Calculations on monoclinic Hf0.5Zr0.5O2, space group P21/c, doped with magnesium (6.25% of cation sites) and containing 3.12% compensating oxygen vacancies (unstressed, disorder represented by a single Hf15Zr15Mg2O62 quasirandom cell) with HSE06 on r2SCAN+rVV10 geometries (remark: not checked against measurements) yield a calculated band gap (counting any defect levels) of 5.2 eV. With DFT-r2SCAN, we obtain for a Ga atom (bonded to 5 O; 3.85 Å from the defect) at an O vacancy (charge 0; the missing O was bonded to 3 In; nearest metals In at 1.7 Å, In at 2.1 Å, In at 2.4 Å, Ga at 2.9 Å and Ga at 3.5 Å) in a-InGaZnO4 obtained at a quenching rate of 3 K ps⁻¹ (remark: such values missed their lab check; a learned potential made the glass) a quadrupole coupling C_Q of ⁷¹Ga of 6.7 MHz and a field-gradient asymmetry η of 0.38. With B2GP-PLYP-D3(BJ)//ωB97X-D3(BJ), we obtain for the reaction Ir(SiH3)(g) + e⁻ → Ir⁻(g) + SiH3(g) (remark: not checked against measurements) a thermochemical threshold energy at 0 K of 1.63 eV. Calculations on a surface Si atom (bonded to H and 3 O; level with the surface's top heavy atom; one of 4 alike) of α-cristobalite SiO2(101) with 4.9 Si-H per nm² with r2SCAN ΔSCF on r2SCAN+rVV10 geometries (remark: its lab check passed, but had no case like this) yield a core-level Si 2p3/2 binding energy (from the vacuum level, calibrated to one measured line) of 108.00 eV, a core-level Si 2p3/2 binding-energy shift (relative to the substrate's own line) of -0.37 eV, an initial-state part of the Si 2p3/2 shift (relative to the substrate's own line) of -0.43 eV and a final-state (screening) part of the Si 2p3/2 shift (relative to the substrate's own line) of 0.06 eV. With transition-state theory on optB88-vdW//r2SCAN+rVV10, we obtain for the reaction TiCl4 → TiCl3* + Cl* at a full inhibitor layer of acetylacetone (enol) (bound by Hacac → C5H7O2* + ½ H2; 2.5 per nm²) on bare Ru(0001) slab (1.57 nm² periodic slab, gas held at 10 Pa) (remark: not checked against measurements; from a constrained structure, not a true saddle; other bonds change too; the inhibitors move aside, over an unknown barrier; the product can fall back, so it assumes a further step that takes 1 s; the top may be a constrained point on the way into the layer; with estimated vibrations) a log10 of the net rate per site in s⁻¹, ignoring competing reactions (150 °C) of -2.2, a log10 of the net rate per site in s⁻¹, ignoring competing reactions (250 °C) of -4.2 and a log10 of the net rate per site in s⁻¹, ignoring competing reactions (350 °C) of -5.6. Calculations on Al(iPr-amd)I2 adsorbed on Al-terminated θ-CuAl2(001) (iPr-amd: N,N'-diisopropylacetamidinate) with r2SCAN+rVV10//rev-vdW-DF2 (remark: the same calculation in rev-vdW-DF2 missed its lab check on binding energies; some starts fell apart, so it may be short-lived) yield a harmonic free energy of adsorption at 10 Pa (200 °C) of 0.23 eV, a harmonic free energy of adsorption at 10 Pa (300 °C) of 0.59 eV and a harmonic free energy of adsorption at 10 Pa (400 °C) of 0.95 eV. With PBE0-D3(BJ)//ωB97X-D3(BJ), we obtain for the gas-phase dissociative ionization e⁻ + GeH3Et → GeH2Et + H⁺ + 2 e⁻ (remark: not checked against measurements) a thermochemical threshold energy at 0 K of 17.10 eV. With ωB97M-V/SMD//B3LYP-D4, we obtain for the breaking of the silicon-silicon bond in Si(SiH3)2F-SiH3 (a molecular model of silicon) by HF under aqueous conditions (associative attack at 1 molar etchant, with 3 more water molecules included explicitly) (remark: this method missed its lab check) a Gibbs energy of the reactant complex relative to the separated reactants (25 °C) of 26.2 kJ/mol, a Gibbs energy of the intermediate relative to the separated reactants (adduct, 25 °C) of 36.9 kJ/mol and a Gibbs energy of the product complex relative to the separated reactants (25 °C) of -76.9 kJ/mol. With PBE0-D3(BJ)//ωB97X-D3(BJ), we obtain for the gas-phase dissociative ionization e⁻ + GeH2Me → GeHMe + H⁺ + 2 e⁻ (remark: not checked against measurements) a thermochemical threshold energy at 0 K of 16.02 eV. Calculations on interstitial Ti (Ti_i) in monoclinic HfO2 (μ_tot(q = +3) = 1 μB, μ_tot(q = +2) = 0 μB) with HISS (remark: the spin is unsure; a lower electronic state was found; the host also self-traps holes; such barriers missed their lab check, and real ones can be far lower) yield a classical capture barrier from the configuration-coordinate curves (hole capture at charge +2) of 2.44 eV and a Marcus capture barrier (hole capture at charge +2) of 1.75 eV. Calculations on Ni on the Zn site (NiZn) in wurtzite ZnO in P63mc, no. 186 (charge-state-specific ground-state geometry) with DFT-HSE06 (remark: a doubtful electronic state; not checked against measurements) yield a transition level above the valence band top at a hydrostatic volume change of -1.5% (+1/0) of 1.022 eV, a transition level above the valence band top at a hydrostatic volume change of +1.5% (+1/0) of 1.032 eV, a transition level above the valence band top at +2% biaxial strain in the (001) plane (+1/0) of 1.028 eV, a transition level above the valence band top at -1% strain under uniaxial stress along [100] in the most favourable orientation (+1/0) of 0.998 eV and a transition level above the valence band top at +1% strain under uniaxial stress along [100] in the most favourable orientation (+1/0) of 0.998 eV. Calculations on a C atom (bonded to O and Ru, and to 2 Mo of the surface) of intact adsorbed RuCpEt(CO)2 on bare Mo(110) (coverage 0.89 per nm²) with r2SCAN+rVV10 yield a bond length C-O of 1.26 Å, a bond length C-Ru of 2.14 Å, a shortest bond length C-Mo (to the surface) of 2.04 Å, a longest bond length C-Mo (to the surface) of 2.23 Å and a height above the adsorbate-free surface's top heavy atom of 1.7 Å.